DFT results

low-density amorphous InGaZnO4 (4.75 g/cm³), Ga atom (neighbours O at 1.80, 1.86 and 1.97 Å; H at 1.56 Å; nearest metal Zn at 2.78 Å; 1.56 Å from the defect) at interstitial H (charge -1; as H on metal; nearest metals Ga at 1.6 Å, Zn at 2.4 Å, Ga at 3.3 Å, Zn at 3.4 Å and Zn at 3.5 Å) by LAK on r2SCAN geometries (remark: such values missed their lab check; a learned potential made the glass; usually not the lowest form at this charge) → ⁷¹Ga QCC (C_Q) 28.6 MHz, asymmetry ηQ of the quadrupole coupling tensor 0.53